Simulation summary

1. non-crystalline In-Zn oxide of metal composition In:Zn = 1:2, O atom (bonded to 3 In and 1 Zn; 3.85 Å from the defect) at an O vacancy holding two H (charge +2; as one H on metal and a hydroxyl; the missing O was bonded to 1 In and 3 Zn; nearest metals Zn at 1.7 Å, In at 1.9 Å, Zn at 2.2 Å, Zn at 2.7 Å and In at 3.3 Å): LAK on r²SCAN geometries (remark: such values missed their lab check; a learned potential made the glass) ¹⁷O quadrupole coupling C_Q (eQV_zz/h) 1.28 MHz
2. amorphous 2:1:1 indium-gallium-zinc oxide, O atom (bonded to 2 In and 1 Ga at 1.81 to 2.17 Å), quenched structure 8, no defects: LAK on r²SCAN geometries (remark: such values missed their lab check; a learned potential made the glass) ¹⁷O quadrupole coupling C_Q (eQV_zz/h) 4.30 MHz
3. amorphous 3:2:1 indium-gallium-zinc oxide, O atom (neighbours Ga at 1.85 Å (which has 4 O), In at 2.19 Å (6 O), In at 2.22 Å (4 O); 3.24 Å from the defect) at an O vacancy (charge 0; the missing O was bonded to 3 In and 1 Zn; nearest metals In at 1.9 Å, Zn at 1.9 Å, In at 2.1 Å, In at 3.2 Å and Zn at 3.5 Å): HSE06 on r²SCAN geometries (remark: such values missed their lab check; a learned potential made the glass; it may ionize in a larger cell) ¹⁷O quadrupole coupling C_Q (eQV_zz/h) 4.98 MHz, asymmetry parameter η of the electric field gradient tensor 0.68
4. amorphous 1:4:1 indium-gallium-zinc oxide, O atom (bonded to 1 In and 2 Ga; 3.05 Å from the defect) at interstitial H (charge +1; as a hydroxyl; nearest metals Ga at 2.3 Å, Ga at 2.4 Å, Zn at 2.5 Å, Zn at 2.6 Å and Ga at 3.1 Å): LAK on r²SCAN geometries (remark: such values missed their lab check; a learned potential made the glass) ¹⁷O quadrupole coupling C_Q (eQV_zz/h) 5.30 MHz
5. non-crystalline Ga-Zn oxide of metal composition Ga:Zn = 2:1, O atom (bonded to 2 Ga and 1 Zn; 3.46 Å from the defect) at an O vacancy with one H 2.8 Å away (charge -1; as H on metal; the missing O was bonded to 2 Ga and 1 Zn; the metals nearest to the vacant site are Ga at 1.5 Å, Ga at 1.5 Å, Zn at 2.6 Å, Ga at 3.5 Å and Zn at 3.5 Å): HSE06 on r²SCAN geometries (remark: such values missed their lab check; a learned potential made the glass; metals trap two of the electrons) ¹⁷O quadrupole coupling C_Q (eQV_zz/h) 5.38 MHz
6. amorphous InGaZnO4, O atom (bonded to 1 In and 2 Ga; 2.31 Å from the defect) at an O vacancy with one H 2.4 Å away (charge -1; as H on metal; the missing O was bonded to 3 In and 1 Ga; the metals nearest to the vacant site are Ga at 1.4 Å, In at 1.9 Å, In at 2.1 Å, In at 2.5 Å and Ga at 3.4 Å): HSE06 on r²SCAN geometries (remark: such values missed their lab check; a learned potential made the glass; it may ionize in a larger cell; metals trap two of the electrons, and in HSE06 such forms are almost never as stable as charge +1) ¹⁷O quadrupole coupling C_Q (eQV_zz/h) 6.37 MHz
7. non-crystalline Ga-Zn oxide of metal composition Ga:Zn = 5:1, O atom (bonded to 2 Ga and 1 Zn at 1.84 to 2.07 Å), quenched structure 7, no defects: r²SCAN with semicore states (remark: such values missed their lab check; a learned potential made the glass) ¹⁷O quadrupole coupling C_Q (eQV_zz/h) -5.13 MHz
8. amorphous form of Ga$_{2}$O$_{3}$, O atom (bonded to 2 Ga at 1.78 to 1.83 Å), quenched structure 7, no defects: r²SCAN with semicore states (remark: such values missed their lab check; a learned potential made the glass) ¹⁷O quadrupole coupling C_Q (eQV_zz/h) 5.00 MHz
9. non-crystalline In-Ga oxide of metal composition In:Ga = 1:2, O atom (bonded to 3 In; 3.39 Å from the defect) at interstitial H (charge +1; as a hydroxyl; nearest metals Ga at 2.3 Å, In at 2.7 Å, Ga at 3.1 Å, In at 3.3 Å and Ga at 3.3 Å): r²SCAN (remark: such values missed their lab check; a learned potential made the glass) ¹⁷O quadrupole coupling C_Q (eQV_zz/h) 4.44 MHz, asymmetry parameter η of the electric field gradient tensor 0.22
10. amorphous 1:2:1 indium-gallium-zinc oxide, O atom (bonded to 1 Ga and 2 Zn; 3.53 Å from the defect) at an O vacancy (charge +2; the missing O was bonded to 1 In, 1 Ga and 1 Zn; nearest metals Ga at 1.9 Å, Zn at 2.1 Å, In at 3.0 Å, In at 3.1 Å and In at 3.4 Å): HSE06 on r²SCAN geometries (remark: such values missed their lab check; a learned potential made the glass; the structure isn't a minimum in HSE06; includes a lasting rearrangement of the glass) ¹⁷O quadrupole coupling C_Q (eQV_zz/h) 5.59 MHz
11. non-crystalline In-Zn oxide of metal composition In:Zn = 1:5, O atom (bonded to 1 In and 3 Zn; 3.47 Å from the defect) at interstitial H (charge +1; as a hydroxyl; nearest metals Zn at 2.2 Å, Zn at 2.4 Å, Zn at 2.5 Å, Zn at 2.6 Å and Zn at 3.0 Å): r²SCAN (remark: such values missed their lab check; a learned potential made the glass; includes a lasting rearrangement of the glass) ¹⁷O quadrupole coupling C_Q (eQV_zz/h) 3.53 MHz, asymmetry parameter η of the electric field gradient tensor 0.53
12. non-crystalline In-Zn oxide of metal composition In:Zn = 2:1, O atom (bonded to 3 In and 1 Zn at 1.98 to 2.33 Å), quenched structure 5, no defects: LAK on r²SCAN geometries (remark: such values missed their lab check; a learned potential made the glass; the sign means little, as η is near 1) ¹⁷O quadrupole coupling C_Q (eQV_zz/h) -2.90 MHz
13. non-crystalline In-Ga oxide of metal composition In:Ga = 2:1, O atom (bonded to 3 In and 1 Ga; 3.50 Å from the defect) at interstitial H (charge -1; as a hydroxyl; nearest metals In at 2.4 Å, Ga at 2.4 Å, In at 2.6 Å, In at 2.6 Å and In at 3.1 Å): r²SCAN (remark: such values missed their lab check; a learned potential made the glass; metals trap two of the electrons, and in HSE06 such forms are almost never as stable as charge +1; includes a lasting rearrangement of the glass) ¹⁷O quadrupole coupling C_Q (eQV_zz/h) 1.85 MHz, asymmetry parameter η of the electric field gradient tensor 0.12
14. non-crystalline In-Ga oxide of metal composition In:Ga = 1:5, O atom (bonded to 1 In and 2 Ga; 2.70 Å from the defect) at interstitial H (charge +1; as a hydroxyl; nearest metals Ga at 2.4 Å, Ga at 2.5 Å, Ga at 2.7 Å, Ga at 2.7 Å and In at 3.5 Å): LAK on r²SCAN geometries (remark: such values missed their lab check; a learned potential made the glass; includes a lasting rearrangement of the glass) ¹⁷O quadrupole coupling C_Q (eQV_zz/h) 4.59 MHz
15. amorphous 1:3:6 indium-gallium-zinc oxide, O atom (bonded to 2 Ga and 1 Zn at 1.81 to 2.04 Å), quenched structure 7, no defects: LAK on r²SCAN geometries (remark: such values missed their lab check; a learned potential made the glass; the sign means little, as η is near 1) ¹⁷O quadrupole coupling C_Q (eQV_zz/h) 4.07 MHz
16. amorphous 2:1:3 indium-gallium-zinc oxide, O atom (bonded to 1 In and 3 Zn; 2.55 Å from the defect) at interstitial H (charge -1; as a hydroxyl; nearest metals Zn at 2.1 Å, Zn at 2.3 Å, Zn at 2.4 Å, In at 2.5 Å and In at 2.7 Å): r²SCAN (remark: such values missed their lab check; a learned potential made the glass; the structure isn't a minimum in HSE06; metals trap two of the electrons, and in HSE06 such forms are almost never as stable as charge +1; includes a lasting rearrangement of the glass; the sign means little, as η is near 1) ¹⁷O quadrupole coupling C_Q (eQV_zz/h) -3.35 MHz, asymmetry parameter η of the electric field gradient tensor 0.99
17. amorphous In-Ga-Zn oxide (In:Ga:Zn = 1:1:2), O atom (bonded to 2 In, 1 Ga and 1 Zn; 2.46 Å from the defect) at an O vacancy (charge 0; the missing O was bonded to 1 In, 1 Ga and 2 Zn; nearest metals Zn at 1.8 Å, In at 1.9 Å, Zn at 1.9 Å, Ga at 2.5 Å and Zn at 3.4 Å): r²SCAN (remark: such values missed their lab check; a learned potential made the glass; the sign means little, as η is near 1) ¹⁷O quadrupole coupling C_Q (eQV_zz/h) 3.12 MHz, asymmetry parameter η of the electric field gradient tensor 0.94
18. amorphous Ga-Zn oxide (Ga:Zn = 1:2), O atom (bonded to 1 Ga and 3 Zn; 3.38 Å from the defect) at an O vacancy (charge +2; the missing O was bonded to 4 Zn; nearest metals Zn at 1.9 Å, Zn at 2.1 Å, Zn at 2.4 Å, Zn at 3.0 Å and Zn at 3.3 Å): r²SCAN (remark: such values missed their lab check; a learned potential made the glass) ¹⁷O quadrupole coupling C_Q (eQV_zz/h) -1.46 MHz, asymmetry parameter η of the electric field gradient tensor 0.88
19. amorphous 1:3:2 indium-gallium-zinc oxide, O atom (bonded to 2 Ga and 2 Zn; 3.13 Å from the defect) at interstitial H (charge -1; as a hydroxyl; nearest metals Zn at 2.4 Å, Ga at 2.4 Å, In at 2.7 Å, Zn at 2.8 Å and Zn at 2.8 Å): LAK on r²SCAN geometries (remark: such values missed their lab check; a learned potential made the glass; metals trap two of the electrons, and in HSE06 such forms are almost never as stable as charge +1) ¹⁷O quadrupole coupling C_Q (eQV_zz/h) -3.02 MHz
20. non-crystalline In-Ga oxide of metal composition In:Ga = 1:1, O atom (neighbours Ga at 1.91 Å (which has 5 O), Ga at 1.93 Å (5 O), In at 2.31 Å (5 O), In at 2.50 Å (6 O); 2.71 Å from the defect) at interstitial H (charge -1; as H on metal; nearest metals In at 1.8 Å, In at 2.1 Å, Ga at 2.7 Å, In at 3.2 Å and Ga at 3.4 Å): LAK on r²SCAN geometries (remark: such values missed their lab check; a learned potential made the glass; usually not the lowest form at this charge; includes a lasting rearrangement of the glass) ¹⁷O quadrupole coupling C_Q (eQV_zz/h) -3.56 MHz, asymmetry parameter η of the electric field gradient tensor 0.35
21. non-crystalline Ga-Zn oxide of metal composition Ga:Zn = 1:1, O atom (bonded to 2 Ga and 1 Zn; 3.23 Å from the defect) (the higher in coupling of 2 such) at an O vacancy with one H 2.4 Å away (charge -1; as H on metal; the missing O was bonded to 1 Ga and 2 Zn; the metals nearest to the vacant site are Ga at 1.4 Å, Zn at 1.6 Å, Zn at 1.7 Å, Ga at 3.3 Å and Ga at 3.4 Å): r²SCAN (remark: such values missed their lab check; a learned potential made the glass; metals trap two of the electrons; the sign means little, as η is near 1) ¹⁷O quadrupole coupling C_Q (eQV_zz/h) 5.60 MHz, asymmetry parameter η of the electric field gradient tensor 0.97
22. amorphous form of In$_{2}$O$_{3}$, O atom (bonded to 3 In; to 4 In without the defect; 2.60 Å from the defect) at two interstitial H from a split H2 (charge 0; as one H on metal and a hydroxyl; the metals nearest to either H are In at 1.7 Å, In at 2.7 Å, In at 2.8 Å, In at 2.9 Å and In at 3.2 Å): r²SCAN (remark: such values missed their lab check; a learned potential made the glass; includes a lasting rearrangement of the glass) ¹⁷O quadrupole coupling C_Q (eQV_zz/h) -3.13 MHz, asymmetry parameter η of the electric field gradient tensor 0.60
23. amorphous In-Ga-Zn oxide (In:Ga:Zn = 10:1:1), O atom (bonded to 3 In and 1 Ga; to 4 In without the defect; 1.72 Å from the defect) at an O vacancy (charge +2; the missing O was bonded to 2 In and 1 Ga; nearest metals Ga at 1.3 Å, In at 2.4 Å, In at 2.5 Å, Zn at 2.9 Å and In at 3.3 Å): r²SCAN (remark: such values missed their lab check; a learned potential made the glass; includes a lasting rearrangement of the glass) ¹⁷O quadrupole coupling C_Q (eQV_zz/h) 3.77 MHz, asymmetry parameter η of the electric field gradient tensor 0.04
24. amorphous 2:3:1 indium-gallium-zinc oxide, O atom (bonded to 2 Ga and 1 Zn at 1.80 to 1.93 Å), quenched structure 5, no defects: LAK on r²SCAN geometries (remark: such values missed their lab check; a learned potential made the glass) ¹⁷O quadrupole coupling C_Q (eQV_zz/h) 5.05 MHz
25. amorphous 1:1:4 indium-gallium-zinc oxide, O atom (bonded to 4 Zn; 3.46 Å from the defect) at interstitial H (charge -1; as H on metal; nearest metals Zn at 1.6 Å, Ga at 2.2 Å, Ga at 2.6 Å, Ga at 3.0 Å and Zn at 3.1 Å): r²SCAN (remark: such values missed their lab check; a learned potential made the glass; usually not the lowest form at this charge; includes a lasting rearrangement of the glass) ¹⁷O quadrupole coupling C_Q (eQV_zz/h) 1.40 MHz, asymmetry parameter η of the electric field gradient tensor 0.42
26. non-crystalline In-Zn oxide of metal composition In:Zn = 1:1, O atom (bonded to 2 In and 2 Zn; 2.86 Å from the defect) at an O vacancy (charge 0; the missing O was bonded to 2 In and 2 Zn; nearest metals In at 1.4 Å, Zn at 1.7 Å, In at 2.6 Å, Zn at 2.7 Å and Zn at 3.0 Å): HSE06 on r²SCAN geometries (remark: such values missed their lab check; a learned potential made the glass; it may ionize in a larger cell) ¹⁷O quadrupole coupling C_Q (eQV_zz/h) -1.92 MHz
27. non-crystalline In-Ga oxide of metal composition In:Ga = 3:1, O atom (bonded to 4 In; 3.19 Å from the defect) at an O vacancy (charge 0; the missing O was bonded to 3 In; nearest metals In at 1.6 Å, In at 2.2 Å, In at 2.6 Å, In at 2.8 Å and Ga at 3.0 Å): LAK on r²SCAN geometries (remark: such values missed their lab check; a learned potential made the glass) ¹⁷O quadrupole coupling C_Q (eQV_zz/h) 3.62 MHz
28. amorphous 3:1:1 indium-gallium-zinc oxide, O atom (bonded to 4 In at 2.12 to 2.32 Å), quenched structure 6, no defects: LAK on r²SCAN geometries (remark: such values missed their lab check; a learned potential made the glass) ¹⁷O quadrupole coupling C_Q (eQV_zz/h) -3.02 MHz
29. non-crystalline In-Zn oxide of metal composition In:Zn = 5:1, O atom (bonded to 4 In; 2.78 Å from the defect) at an O vacancy holding two H (charge 0; as two H on metals; the missing O was bonded to 2 In and 1 Zn; nearest metals Zn at 2.0 Å, In at 2.2 Å, In at 2.5 Å, Zn at 2.7 Å and In at 3.5 Å): HSE06 on r²SCAN geometries (remark: such values missed their lab check; a learned potential made the glass; includes a lasting rearrangement of the glass) ¹⁷O quadrupole coupling C_Q (eQV_zz/h) 2.22 MHz